{"formula": "ScRhTe", "sg": "F-43m", "case": "(331) surface", "xc": "r2SCAN+rVV10", "remark": "may be polar", "surface energy per unit area [J/m^2]": 1.49}
{"formula": "Hf₄SbN₄Te", "sg": "P2/m, #10", "case": "(10-1) surface plane", "xc": "r2SCAN", "surface energy per unit area [J/m^2]": 0.92}
{"formula": "Th2N3H2", "sg": "R-3m", "case": "(0001) surface", "xc": "r2SCAN+D4", "surface energy per unit area [J/m^2]": 0.20}
{"formula": "In₈CAs₇HS₃₁", "sg": "P1, #1", "case": "(-111) surface plane", "xc": "r2SCAN+rVV10", "surface energy per unit area [J/m^2]": 0.42}
{"formula": "YCa₅Ge₃", "sg": "Pnma, #62", "case": "(010) surface plane", "xc": "r2SCAN", "surface energy per unit area [J/m^2]": 0.64}
{"formula": "Rh₂BaSe₄", "sg": "P2₁/m, #11", "case": "(101) surface plane", "xc": "r2SCAN", "remark": "may be polar", "surface energy per unit area [J/m^2]": 0.64}
{"formula": "LiScHf4Zr15O39", "sg": "P1", "case": "(011) surface", "xc": "r2SCAN", "remark": "may be polar", "surface energy per unit area [J/m^2]": 1.33}
{"formula": "Zr₂Y", "sg": "P6/mmm, #191", "case": "(0001) surface plane", "xc": "r2SCAN", "surface energy per unit area [J/m^2]": 1.59}
{"formula": "CdK₂H₄", "sg": "Pnma, #62", "case": "(001) surface plane", "xc": "r2SCAN", "surface energy per unit area [J/m^2]": 0.21}
{"formula": "AlGaCs₂Se₃S", "sg": "C2/c, #15", "case": "(001) surface plane", "xc": "r2SCAN", "surface energy per unit area [J/m^2]": 0.20}
{"formula": "Al₃Re₉Hf₄Sc₂", "sg": "R-3m, #166", "case": "(11-29) surface plane", "xc": "r2SCAN", "surface energy per unit area [J/m^2]": 2.78}
{"formula": "TiAl₆NiO₁₂", "sg": "P-1, #2", "case": "(101) surface plane", "xc": "r2SCAN", "surface energy per unit area [J/m^2]": 1.68}